* HfO4Zr [#2], In replacing Zr, atomically ordered alloy: r2SCAN with HSE06 band edges + a polaron self-interaction correction (remark: a charge may not be stable; such peaks were too low in GaN; this method missed its lab check on levels) photoluminescence peak energy for radiative recombination of a conduction-band electron with the defect in charge state 0 3.38 eV
* beta-Si3N4 [P63/m], O on N's site, on the 2c site with 3 Si neighbours at a mean 1.73 Å: r2SCAN with HSE06 band edges (remark: such peaks were too low in GaN; this method missed its lab check on levels) peak photon energy emitted if hole capture by the -1 charge state is radiative 2.81 eV
* HfO2 [#29], interstitial K: r2SCAN with HSE06 band edges + a polaron self-interaction correction (remark: the carriers may be the host's own; a lower state may be missing; such peaks were too low in GaN) peak photon energy emitted if hole capture by the 0 charge state is radiative 3.44 eV
* BN [#216], Ta replacing B: r2SCAN with HSE06 band edges (remark: such peaks were too low in GaN) photoluminescence peak energy for radiative recombination of a conduction-band electron with the defect in charge state +2 2.62 eV
* Al7InN8 [#8], interstitial Ar, atomically ordered alloy: r2SCAN with HSE06 band edges (remark: the carriers may be the host's own; a lower state may be missing; such peaks were too low in GaN) photoluminescence peak energy for radiative recombination of a conduction-band electron with the defect in charge state +1 1.52 eV
* t-O2Zr, interstitial Pd: r2SCAN with HSE06 band edges (remark: a lower state may be missing; such peaks were too low in GaN) peak photon energy emitted if hole capture by the +1 charge state is radiative 1.79 eV
* 2H-MoS2 [P63/mmc], interstitial Ru: r2SCAN+rVV10 with HSE06 band edges (remark: a lower state may be missing; such peaks were too low in GaN) peak photon energy emitted if hole capture by the -1 charge state is radiative 0.76 eV
* zinc-blende GeSi, Ba replacing Ge: r2SCAN with HSE06 band edges (remark: not converged with the cell's size; such peaks were too low in GaN) photoluminescence peak energy for radiative recombination of a conduction-band electron with the defect in charge state 0 0.41 eV
* sinoite (N2OSi2), As replacing Si: r2SCAN with HSE06 band edges (remark: such peaks were too low in GaN; this method missed its lab check on levels) peak photon energy emitted if hole capture by the -1 charge state is radiative 2.28 eV
* Cu2O [Pn-3m], As on O's site: r2SCAN with HSE06 band edges (remark: such peaks were too low in GaN; this method missed its lab check on levels) peak photon energy emitted if hole capture by the -1 charge state is radiative 1.09 eV
* rutile F2Mg [#136], Hf replacing Mg: r2SCAN with HSE06 band edges (remark: an unsure finite-size correction; such peaks were too low in GaN) peak photon energy emitted if hole capture by the +1 charge state is radiative 4.22 eV
* wurtzite CdSe [#186], Ru replacing Cd: r2SCAN+rVV10 with HSE06 band edges (remark: such peaks were too low in GaN) photoluminescence peak energy for radiative recombination of a conduction-band electron with the defect in charge state +2 0.72 eV